First-principles data

With GGA-PBEsol, we obtain for Pb<sub>4</sub>SnSe<sub>5</sub> (lead tin selenide) (space group I4/mmm, No. 139) a ΔE<sub>f</sub> of -0.52 eV per atom.
With LAK, we obtain for ScCa<sub>2</sub>TaO<sub>6</sub> (scandium calcium tantalum oxide) (space group Pmm2, No. 25) (remark: doubtful: it includes the strain energy of another functional's geometry) a ΔE<sub>f</sub> of -3.41 eV per atom.
Calculations on ordered MoSe<sub>0.5</sub>Te<sub>1.5</sub> (space group P3m1, No. 156) with MACE-MPA-0 (machine-learned potential) (remark: doubtful: it includes the strain energy of another functional's geometry) yield a ΔE<sub>f</sub> of -0.35 eV per atom.
Calculations on intermetallic Ta<sub>3</sub>Co<sub>8</sub>Al (space group C2/m, No. 12) with PW91 (remark: doubtful: it includes the strain energy of another functional's geometry) yield a ΔE<sub>f</sub> of -0.31 eV per atom.
Calculations on GaAlN2 (space group P3m1) with r²SCAN yield a ΔE<sub>f</sub> of -1.18 eV per atom.
Calculations on intermetallic Gd<sub>2</sub>Au<sub>2</sub>Sn (space group P4/mbm, No. 127) with PBE+U yield a ΔE<sub>f</sub> of -0.81 eV per atom.
With GGA-PBE, we obtain for MoCrSb<sub>4</sub> (molybdenum chromium antimonide) (space group P2, No. 3) a ΔE<sub>f</sub> of 0.13 eV per atom.
Calculations on Li2SnGa2As (space group P3m1) with GGA-PBEsol yield a ΔE<sub>f</sub> of -0.28 eV per atom.
Calculations on ordered Ge<sub>0.4</sub>Si<sub>0.6</sub>C (space group R3m, No. 160) with optB88-vdW yield a ΔE<sub>f</sub> of 0.47 eV per atom.
Calculations on Ba2HfTiO6 (space group Fm-3m) with TPSS (remark: doubtful: it includes the strain energy of another functional's geometry) yield a ΔE<sub>f</sub> of -3.34 eV per atom.
Calculations on Sc2Ge2Se5 (space group P-3m1) with LAK (remark: doubtful: it includes the strain energy of another functional's geometry) yield a ΔE<sub>f</sub> of -0.98 eV per atom.
With GGA-PBEsol, we obtain for GaBO<sub>2</sub>Se (space group Ima2, No. 46) a ΔE<sub>f</sub> of -1.50 eV per atom.
With GGA-PBEsol, we obtain for intermetallic WAl<sub>2</sub> (space group Fm-3m, No. 225) a ΔE<sub>f</sub> of 0.73 eV per atom.
Calculations on Pb2HfTiO6 (space group Pmm2) with RPBE (remark: doubtful: it includes the strain energy of another functional's geometry) yield a ΔE<sub>f</sub> of -2.22 eV per atom.
With LAK, we obtain for ordered Sn<sub>0.5</sub>Ge<sub>0.25</sub>Si<sub>0.25</sub> (space group P3m1, No. 156) a ΔE<sub>f</sub> of 0.13 eV per atom.
Calculations on Li<sub>5</sub>VF<sub>8</sub> (lithium vanadium fluoride) (space group Cmmm, No. 65) with PBE+U yield a ΔE<sub>f</sub> of -3.17 eV per atom.
With rev-vdW-DF2, we obtain for MoSeTe (space group P3m1) (P3m1 order with 7% unlike pairs) a ΔE<sub>f</sub> of -0.42 eV per atom.
With LDA, we obtain for Li2Co3F8 (space group R-3m) (remark: doubtful: it includes the strain energy of another functional's geometry) a ΔE<sub>f</sub> of -2.08 eV per atom.
With PET-OMat-S+D3(BJ) (machine-learned potential), we obtain for ordered AlAs<sub>0.5</sub>Sb<sub>0.5</sub> (space group R3m, No. 160) a ΔE<sub>f</sub> of -0.20 eV per atom.
With GGA-PBEsol, we obtain for LuYSc<sub>2</sub>O<sub>6</sub> (lutetium yttrium scandium oxide) (space group Imm2, No. 44) a ΔE<sub>f</sub> of -3.54 eV per atom.
Calculations on AlB5N6 (space group P-62m) with PBE+D3(BJ) yield a ΔE<sub>f</sub> of -1.09 eV per atom.
With PBE+U, we obtain for Ni<sub>2</sub>VP<sub>2</sub>O<sub>9</sub> (space group I4cm, No. 108) a ΔE<sub>f</sub> of -2.29 eV per atom.
With LDA, we obtain for Ti<sub>3</sub>SiO<sub>4</sub> (space group Imm2, No. 44) (remark: doubtful: it includes the strain energy of another functional's geometry) a ΔE<sub>f</sub> of -2.57 eV per atom.
With LDA, we obtain for HfPtS2Se2 (space group Pm) a ΔE<sub>f</sub> of -0.93 eV per atom.
Calculations on LaTiO<sub>2</sub>Te (space group P4/mmm, No. 123) with GGA-PBEsol yield a ΔE<sub>f</sub> of -1.90 eV per atom.
With MACE-MPA-0 (machine-learned potential), we obtain for LiCdPO<sub>4</sub> (space group I-4, No. 82) a ΔE<sub>f</sub> of -2.20 eV per atom.
With GGA-PBE, we obtain for BiGaN<sub>2</sub> (bismuth gallium nitride) (space group R-3m, No. 166) a ΔE<sub>f</sub> of 0.58 eV per atom.
With vdW-DF, we obtain for InAl3O6 (space group R3) a ΔE<sub>f</sub> of -2.71 eV per atom.
With LDA, we obtain for PbAl<sub>2</sub>ZrO<sub>6</sub> (lead aluminum zirconium oxide) (space group I-42m, No. 121) (remark: doubtful: it includes the strain energy of another functional's geometry) a ΔE<sub>f</sub> of -2.93 eV per atom.
Calculations on Tb3CoPt2Ga3 (space group P-62m) with GGA-PBE yield a ΔE<sub>f</sub> of -0.89 eV per atom.
With r²SCAN, we obtain for Mn<sub>3</sub>Fe<sub>3</sub>Si<sub>2</sub> (manganese iron silicide) (space group P-6m2, No. 187) (remark: doubtful: it includes the strain energy of another functional's geometry) a ΔE<sub>f</sub> of -0.08 eV per atom.
With GGA-PBE, we obtain for WVS4 (space group R3m) (remark: doubtful: it includes the strain energy of another functional's geometry) a ΔE<sub>f</sub> of -0.88 eV per atom.